Computed values

Within PBE0-D3(BJ) on r2SCAN+rVV10 geometries, one H2O molecule in HfAl2O5 glass (remark: not checked against measurements; a learned potential made the glass; for the intact gas, which may also react with the glass; in some cells counted from a lower form of the glass) is found to have a solution energy at the most stable site (relative to the free gas, negative if bound, median of 5 cells) of -0.48 eV.
One triplet O2 molecule in a-SiC:H (42 at.% H, Si40C44H60) was studied in rev-vdW-DF2 on r2SCAN+rVV10 geometries (remark: not checked against measurements; the glass is a bond-switching model; the search can miss sites where the gas takes an electron or reacts), where its solution energy at the most stable site (relative to the free gas, negative if bound, median of 5 cells) equals -0.12 eV.
Within rev-vdW-DF2 on r2SCAN+rVV10 geometries, one CO2 molecule in densified SiO2 glass (remark: not checked against measurements; the glass is a bond-switching model) is found to have a solution energy at the most stable site (relative to the free gas, negative if bound, median of 5 cells) of -0.04 eV.
One Ne atom in a-BN (sp²) was studied in r2SCAN+rVV10 (remark: not checked against measurements; the glass is a bond-switching model; in some cells counted from a lower form of the glass), where its solution energy at the most stable site (relative to the free gas, negative if bound, median of 5 cells) equals -0.18 eV and its median solution energy over 5 cells with zero-point correction (most favourable site in each, relative to the free gas, negative if bound) equals -0.17 eV.